We ran PBEsol slabs in finite fields on Pt on BO2-ended BaZrO3 at −2% strain, with Ti in its skin, Ru first and found that its dead layer is 0.535 Å of SiO₂ and its capacitor's equivalent oxide thickness is 1.50 Å.

When iridium on BO2-terminated BaZrO3 strained by −1% with calcium and germanium incorporated at the dielectric surface is calculated with PBE, the dead layer is -0.107 Å of SiO₂ and the work of separation is 2.38 J/m².

When Au on BO2-ended BaZrO3 at −1.5% strain, Pt first is calculated with PBEsol, the dead layer is 0.296 Å of SiO₂ and the work of separation is 2.14 J/m².